- interstitial H near the interface of Al2O3 on Al0.25Ga0.75N(0001), 5.0 Å into the Al0.25Ga0.75N from interface 2, the N face, (000-1), of Al0.25Ga0.75N against Al2O3, bonded to 1 Ga + 1 N at charge +1, bonded to 1 Al + 2 Ga at charge -1: HSE06 (remark: one site in one model; a metastable level; this method missed its lab check) ε(0/-1) − E$_{VBM}$, Al$_{0.25}$Ga$_{0.75}$N 2.05 eV, depth of the (0/-1) level below the Al$_{0.25}$Ga$_{0.75}$N conduction band minimum 1.66 eV, 0/-1 CTL referenced to the VBM of amorphous Al$_2$O$_3$ 3.10 eV, separation between the amorphous Al$_2$O$_3$ conduction-band edge and the 0/-1 trap level, E$_C$ − E$_t$ 2.34 eV
- N vacancy near the interface of Si$_3$N$_4$ on polar Al$_{0.25}$Ga$_{0.75}$N surfaces, interface 2 between Al$_{0.25}$Ga$_{0.75}$N (N face, (000$\bar{1}$)) and amorphous Si$_3$N$_4$, 4.0 Å into the Si$_3$N$_4$, 3 Si nearest neighbours: HISS (remark: one site in one model; a metastable level in HSE06; the defect moves or rebonds away from this site; the same calculation in HSE06 missed its lab check) ε(0/-1) − E$_{VBM}$, Al$_{0.25}$Ga$_{0.75}$N 3.21 eV